DFT results

PtS₂ (space group Cmmm, orthorhombic)
functional: r2SCAN+rVV10
magnetic moment: 0.00 μB/atom

CuBe₃₀BSe₃₂ (space group Pmm2, orthorhombic)
functional: HSE06
magnetic moment: 0.00 μB/atom

Y₄Rh₇As₆ (space group Im3̄m, cubic)
functional: r2SCAN
magnetic moment: 0.00 μB/atom

Hg₂Ta₃Se₆ (space group P3̄m1, trigonal)
functional: r2SCAN+rVV10
magnetic moment: 0.00 μB/atom

Mg5Zn(NO3)(OH)7F4 (space group P21)
functional: r2SCAN+rVV10
magnetic moment: 0.00 μB/atom

HgGeSb₂ (space group I4̄2d, tetragonal)
functional: r2SCAN+rVV10
magnetic moment: 0.00 μB/atom

Sc₂ON (space group P4/mmm, tetragonal)
functional: r2SCAN
magnetic moment: 0.00 μB/atom

BeBCN₃ (space group P6₃/m, hexagonal)
functional: r2SCAN
magnetic moment: 0.00 μB/atom

Ti6CrFe14Si7 (space group R-3)
functional: r2SCAN
magnetic moment: 0.00 μB/atom

AlGe₃O₈ (space group Immm, orthorhombic)
functional: r2SCAN
magnetic moment: 0.00 μB/atom

LiAlTiO₄ (space group Pnma, orthorhombic)
functional: r2SCANh
magnetic moment: 0.00 μB/atom

Na₂CaTi₃W₃FeCo₅As₉ (space group P31m, trigonal)
functional: r2SCAN
magnetic moment: 0.00 μB/atom

CaCdO₂ (space group Fd3̄m, cubic)
functional: r2SCAN
magnetic moment: 0.00 μB/atom

LiGaGe₂N₄ (space group I4̄2m, tetragonal)
functional: r2SCAN+rVV10
magnetic moment: 0.00 μB/atom

Zn9Ga4Te11 (space group Pm)
functional: r2SCAN
magnetic moment: 0.00 μB/atom

YRh(BO3)2 (space group R-3)
functional: r2SCAN
magnetic moment: 0.00 μB/atom

NiMn₅O₁₂ (space group Cmmm, orthorhombic)
functional: r2SCAN+U
magnetic moment: 0.00 μB/atom

Ba2Sr3P3H (space group C2/m)
functional: r2SCAN
magnetic moment: 0.00 μB/atom

Ba₂AuP (space group Fm3̄m, cubic)
functional: r2SCAN+rVV10
magnetic moment: 0.00 μB/atom

MgPd5Te2 (space group I4/mmm)
functional: PBEsol
magnetic moment: 0.00 μB/atom

WO2 (space group Pbcn)
functional: r2SCAN+rVV10
magnetic moment: 0.00 μB/atom

Na₄SnGeBr₂Cl₆ (space group Cm, monoclinic)
functional: r2SCAN+rVV10
magnetic moment: 0.00 μB/atom

TiTaO₃N (space group P2₁, monoclinic)
functional: r2SCAN
magnetic moment: 0.00 μB/atom

perovskite-type YRh₃B (space group Pm3̄m, cubic)
functional: r2SCAN+rVV10
remark: the magnetic order is undecided
magnetic moment: 0.10 μB/atom